According to PBEsol, Si: the Si(001) surface with 1 Si and 4 H added, structure 31e496 has an energy from the start of -0.89 eV.
According to PBEsol, HfO2: monoclinic HfO2 with 1 N and 1 O added, in charge state −1, structure 5a6870 has an energy from the start of 1.01 eV.